Computed values

Within r²SCAN, Zn₃SSeTe [#44] is found to have a lattice constant a of 4.060 Å, a lattice constant b of 4.061 Å and a lattice constant c of 17.07 Å. A neutral Br vacancy in Li₂HfBr₆ [#162] (27-atom cell, from the pure elements) was studied in rev-vdW-DF2, where its formation energy equals 3.95 eV.